Simulation summary

GGA-PBEsol gives the (110) surface of MnCoSb4 [P2/m] (8.6 Å film) a DOS within ~0.2 eV of E<sub>F</sub> of 0.618 states/eV per atom, an electron spin polarization in an energy window around E<sub>F</sub> of -8.43 % and a highest spin magnetic moment among all atomic sites of 2.866 μ_B.
GGA-PBE gives a sheet of NbMoS2Se2 an a-axis length of 3.343 Å, a b of 5.776 Å, a mean nearest-neighbour distance of 2.472 Å, a z<sub>max</sub> − z<sub>min</sub> of the atomic positions of 3.452 Å and an average distance from Mo to its 6 nearest neighbors of 2.495 Å.
MACE-MPA-0 (machine-learned potential) predicts that a Mn-on-Ru substitution (next to 1 Ge, 6 Ru and 6 Si) in ordered RuGe<sub>0.25</sub>Si<sub>0.75</sub> [No. 146] (1 in every 16 substituted) has an energy of substitution of 0.07 eV.
GGA-PBE gives HfSnGe<sub>2</sub>O<sub>8</sub> [No. 21] a direction-averaged optical dielectric constant of 4.230 and a long-wavelength refractive index n<sub>∞</sub> averaged over polarisation directions of 2.057.